Simulation summary

Within r2SCAN, an O atom (bonded to 3 Ga; 3.34 Å from the defect) at an O vacancy holding two H (charge +2; as one H on metal and a hydroxyl; the missing O was bonded to 1 In and 2 Ga; nearest metals In at 2.0 Å, Ga at 2.2 Å, Ga at 2.2 Å, Ga at 3.2 Å and In at 3.3 Å) in amorphous In-Ga oxide (In:Ga = 1:1) (remark: not checked against measurements; a learned potential made the glass; the structure isn't a minimum in HSE06; without the cell's charged background, about 0.2 eV higher per unit of positive charge; with the core hole its sign may differ) is found to have an initial-state O 1s binding-energy shift (relative to its element's mean in the defect-free film) of 0.94 eV and an initial-state O 1s binding-energy shift (relative to the same atom without the defect) of 0.47 eV.
Within r2SCAN+rVV10, GaEt3 adsorbed on bare anatase TiO2(101) (non-dissociative adsorption, θ = 0.86 nm⁻²) is found to have a shortest bond from adsorbate Ga to surface O of 2.14 Å, a largest change in Ga-C bond length on adsorption of 0.041 Å and a largest change in C-H bond length on adsorption of 0.014 Å.
Within LAK on r2SCAN geometries, an O atom (bonded to 2 In and 1 Ga at 1.88 to 2.18 Å) in amorphous mixed oxide of indium, gallium and zinc in the atomic proportions 1:3:2 (undefected host, quenched structure no. 3) (remark: such values missed their lab check; a learned potential made the glass) is found to have a quadrupole coupling C_Q of ¹⁷O of 4.38 MHz.
Within transition-state theory with Eckart tunneling on r2SCAN-D4//ωB97X-D3(BJ) (ωB97X-V for some structures), the gas-phase reaction Ru(cymene) + Si(NH2)4 → RuH(NHSi(NH2)3)(cymene) (second reactant: a molecular model of an amino group; surface modeled: silicon nitride; cymene: p-cymene) (remark: not checked against measurements; another of the model's groups binds in the highest saddle, which may lie too low; needs a change of spin, so may be far slower; overstated, as the saddle lies below the reactants) is found to have a log10 of the rate constant in cm³ molecule⁻¹ s⁻¹ (100 °C, singlet path, high-pressure limit) of -9.6, a log10 of the rate constant in cm³ molecule⁻¹ s⁻¹ (200 °C, singlet path, high-pressure limit) of -9.5, a log10 of the rate constant in cm³ molecule⁻¹ s⁻¹ (300 °C, singlet path, high-pressure limit) of -9.5 and a log10 of the rate constant in cm³ molecule⁻¹ s⁻¹ (400 °C, singlet path, high-pressure limit) of -9.5.
Within PBEsol ΔSCF on r2SCAN+rVV10 geometries, a C atom (bonded to 2 H, C and S) of intact adsorbed EtSH on clean Ir(111) (adsorbate coverage of 0.98 per nm²) (remark: its lab check passed, but had no case like this) is found to have a core-level C 1s binding energy (from the Fermi level, calibrated to one measured line) of 284.87 eV.
Within ωB97M-V/SMD//B3LYP-D4, the first intermediate in the aqueous cleavage of the Si-C bond of Si(OH)3-CH2SiH3 (a cluster model of SiC or SiCO) by H3PO4 (3 further explicit waters, etchant at 1 mol/L, dissociative path; at this point: with the bond whole) is found to have a Si-C Wiberg bond order (bond to the leaving group) of 0.39, an intrinsic atomic orbital charge on the central Si of 1.95 e and an intrinsic atomic orbital charge on the leaving C of -1.04 e.
Within r2SCAN, Na_Cd at the (111) CTB in CdTe (F-43m) (rotation twin, q = -1) (remark: not checked against measurements) is found to have a segregation energy (on the site nearest the fault plane, negative if bound, from the side of the polar fault on which the guest's energy is lower) of -0.010 eV.
a 6-atom In cluster on the bare MgO(100) surface (energetically best mounded or standing shape) was studied in r2SCAN+rVV10, where its shortest In-In distance within the cluster equals 2.87 Å, its shortest distance to a surface O atom equals 2.43 Å, its net Bader charge on the cluster equals -0.21 e, its net Hirshfeld spin moment on the cluster equals 0.0 μB and its adhesion energy against the free cluster frozen in this shape (positive if bound) equals 3.29 eV.